Calculated properties

formula & symmetry & case & functional & result & observed \\
\hline
CaNiMnO5 & P-1 & - & r2SCAN+U & maximum magnetic moment on an individual atom 2.54 Bohr magnetons; magnetisation μ$_{0M}$ 0.00 T; energy advantage of parallel spin alignment over the best alternative arrangement -2 meV per magnetic atom & - \\
tetragonal ordered Cs$_{0.2}$K$_{0.4}$Na$_{0.4}$ & No. 139 & - & r2SCAN meta-GGA & mass density 1.20 g/cm3; cohesive energy 0.87 eV per atom & - \\
LiMn2AgN & P4/mmm & - & r2SCAN meta-GGA & E$_f$ -0.38 eV per atom & - \\
orthorhombic LiScTi$_2$O$_6$ & No. 26 & - & AFQMC on the volume (against r2SCAN) & volume correction ΔV/V from AFQMC -0.5 % & - \\
trigonal bismuth vanadate & No. 150 & - & DFT (PBE) & calculated smallest direct gap 2.70 eV & - \\
tetragonal ZnGa$_2$SiAs$_4$ & No. 121 & - & HSE06+D3 & calculated smallest direct gap 1.88 eV; mass density 5.16 g/cm3; energy relative to the most stable decomposition products 2 meV atom⁻¹ & - \\
B3 aluminum arsenide & - & - & HSE06 hybrid DFT & calculated electronic band gap 2.10 eV & band gap 2.17 eV (300 K) \\
monoclinic La$_2$Cr$_3$O$_9$ & No. 12 & - & r2SCAN meta-GGA & mean atomic volume 11.6 Å³ per atom & - \\
CaZrTiO5 & Pmn21 & - & r2SCAN meta-GGA & calculated smallest direct gap 3.62 eV & - \\
orthorhombic MnCuAu & No. 62 & - & r2SCAN meta-GGA & mean atomic volume 14.7 Å³ per atom & - \\
K2AgV2F14 & P21 & - & r2SCAN+U+rVV10 & net spin moment 0.00 μB per atom & - \\
NaLu3ZnO6 & R-3c & - & r2SCANh & calculated smallest direct gap 5.40 eV; mass density 9.35 g/cm3; energy relative to the most stable decomposition products 149 meV atom⁻¹ & - \\
CdRh2O4 & Fd-3m & - & HSE06 hybrid DFT & calculated smallest direct gap 2.75 eV & - \\
CrO & I4/mmm & - & r2SCAN meta-GGA & mean atomic volume 10.2 Å³ per atom & - \\
hexagonal NaSrSb & No. 189 & - & r2SCAN meta-GGA & E$_f$ -1.04 eV per atom & - \\
rhombohedral MnW$_2$O$_7$ & No. 148 & - & r2SCAN meta-GGA & mass density 4.49 g/cm3; cohesive energy 6.11 eV per atom & - \\
triclinic Sc$_4$(SO$_4$)$_5$(S$_2$O$_3$) & No. 1 & - & G₀W₀@r2SCAN & calculated direct–fundamental quasiparticle gap difference (G₀W₀, electron–hole interaction neglected) 0.01 eV & - \\
orthorhombic TlCaI$_3$ & No. 62 & - & HSE06 hybrid DFT & calculated electronic band gap 3.61 eV & - \\
orthorhombic ytterbium(II) iodide & No. 62 & - & HSE06 hybrid DFT & calculated smallest direct gap 3.23 eV & - \\
orthorhombic iron diselenide & No. 64 & - & r2SCAN meta-GGA & maximum magnetic moment on an individual atom 3.14 Bohr magnetons; magnetisation μ$_{0M}$ 0.00 T; energy advantage of parallel spin alignment over the best alternative arrangement -406.3 meV per magnetic atom & - \\
monoclinic ordered Ba$_{0.75}$Sr$_{0.25}$B$_2$O$_4$ & No. 13 & - & r2SCAN+rVV10 & E$_f$ -2.92 eV per atom & - \\
hexagonal SrRh$_3$Cu$_2$ & No. 191 & - & r2SCAN meta-GGA & mass density 8.69 g/cm3; cohesive energy 4.43 eV per atom; electronic DOS g(E$_F$) 0.58 per eV per atom & - \\
trigonal MgCd$_2$S$_3$ & No. 164 & - & r2SCAN+rVV10 & calculated smallest direct gap 2.00 eV & - \\
orthorhombic BaHgSe$_2$ & No. 26 & - & r2SCAN+rVV10 & net spin moment 0.00 μB per atom & - \\
PbAuF8 & C2/m & - & r2SCAN meta-GGA & mean atomic volume 14.6 Å³ per atom & - \\
monoclinic K$_2$CaSi$_4$ & No. 11 & treated as non-magnetic & r2SCAN meta-GGA & mass density 1.96 g/cm3; cohesive energy 3.44 eV per atom & - \\
monoclinic Lu$_2$HgF$_8$ & No. 12 & - & HSE06 hybrid DFT & mean atomic volume 12.6 Å³ per atom & - \\
triclinic Fe$_5$O$_8$ & No. 2 & - & r2SCAN+U & mass density 5.08 g/cm3; energy relative to the most stable decomposition products 77 meV atom⁻¹ & - \\
orthorhombic Li$_2$H$_2$SeS & No. 28 & - & r2SCAN+rVV10 & mass density 2.11 g/cm3; energy relative to the most stable decomposition products 1 meV atom⁻¹; cohesive energy 3.08 eV per atom & - \\
NaZnN & Cmme & - & r2SCANh & E$_f$ -0.07 eV per atom & - \\
trigonal Ga$_6$Al$_2$S$_9$ & No. 156 & - & r2SCAN+rVV10 & net spin moment 0.00 μB per atom & - \\
Li2MoO4 & C2/c & - & HSE06 hybrid DFT & calculated electronic band gap 4.58 eV & - \\